Task: estimate the HSE06 ΔSCF on r2SCAN geometries result for an interstitial hydrogen atom paired with an oxygen vacancy (Hᵢ–V_O) in alpha-Al₂O₃ (charge -3, atom: Al with 1 H at 1.66 Å, 3 O at 2.00 to 2.59 Å and 4 Al at 2.50 to 2.59 Å, 1.1 Å from the defect) (remark: such values missed their lab check, which had only other elements).
Answer: Al 2p binding energy shift with respect to the pristine bulk -3.98 eV